## diamond-cubic Ge, defect pair of substitutional N and substitutional C (NGe–CGe), μ<sub>tot</sub>(q = -1) = 0 μB, μ<sub>tot</sub>(q = -2) = 1 μB, q = -1 in a metastable atomic configuration
DFT-r2SCAN results
remark: it has rearranged away from the named sites; one charge is never the lowest (negative U); depends on the cell's size; such barriers missed their lab check, and real ones can be far lower
classical capture barrier from the configuration-coordinate curves (electron capture at charge -1): 0.09 eV
Marcus capture barrier (electron capture at charge -1): 0.20 eV

## cubic BAs, Cu on B's site, net spin 2 μB at charge 0 and 1 μB at charge -1
DFT-r2SCAN results
remark: the spin is unsure; such values missed their lab check
relaxation energy (charge 0, from the geometry of charge -1): 0.04 eV
Huang Rhys factor (charge 0, from the geometry of charge -1): 2.8
effective phonon energy (charge 0, along the 0/-1 configuration coordinate): 16 meV
relaxation energy (charge -1, from the geometry of charge 0): 0.06 eV
Huang Rhys factor (charge -1, from the geometry of charge 0): 2.8
effective phonon energy (charge -1, along the 0/-1 configuration coordinate): 22 meV